DD-PBE0 on HSE06 geometries predicts that Al on Hf's site next to Ti on Hf's site in HfO2 in Pca21 (charge 0, spin 1/2, about C1 symmetry, nucleus: Hf with 7 O at 2.02 to 2.26 Å, 2.23 Å from the atom with the most spin) (remark: a lower, rearranged state exists; the electron may be partly the host's own) has a Voronoi spin population of the atom of -0.007 electrons.